Within DD-PBE0 on HSE06 geometries, Mg on Al's site next to Mg on Al's site in theta-Al2O3 in C2/m (charge 0, spin 1, on the Al site with 6 O at a mean 1.93 Å and the Al site with 6 O at a mean 1.93 Å, about Ci symmetry, nucleus: O with 3 Al at 1.76 to 1.89 Å, 2.95 Å from the atom with the most spin, mean of 2 alike) is found to have an a_iso(¹⁷O) of -2.38 MHz, a ¹⁷O dipolar hyperfine coupling T (A∥ = a_iso + 2T) of -2.02 MHz, a C_Q(¹⁷O) of 2.73 MHz and a site spin magnetisation (Voronoi-cell integration) of 0.020 electrons. Within HSE06 hybrid DFT, F incorporated on the O sublattice adjacent to Nb incorporated on the Hf sublattice (F_O–Nb_Hf) in m-hafnium oxide (charge 0, spin 1, on the O site with 3 Hf at a mean 2.08 Å, about C1 symmetry, nucleus: O with 3 Hf at 2.13 to 2.21 Å and 1 Nb at 2.20 Å, 2.2 Å from the atom with the most spin) is found to have an a_iso(¹⁷O) of 1.27 MHz, a ¹⁷O dipolar hyperfine coupling T (A∥ = a_iso + 2T) of -1.80 MHz, a C_Q(¹⁷O) of -0.78 MHz, an EFG asymmetry parameter η of 0.23, a site spin magnetisation (Voronoi-cell integration) of 0.065 electrons and a p-orbital spin population in the atom's PAW sphere of 0.014 electrons.